Simulation summary

Q: What does r²SCAN + one-dimensional multiphonon theory with HSE06 coupling give for the hydrogen–hydrogen complex (Hᵢ–Hᵢ) in monoclinic HfO₂ (P2₁/c, no. 14) (total spin moment of 1 μB in the +1 charge state and 0 μB in the 0 charge state, with a metastable structure in the +1 charge state) (remark: one charge is never the lowest (negative U); one vibration describes it poorly; the host also self-traps holes; from an extrapolated curve; other routes probably dominate; such values missed their lab check badly, and real capture can be far faster)?
A: The direct non-radiative multiphonon capture cross-section for holes at 300 K, defect initially in charge state 0 is 1.1e-23 cm².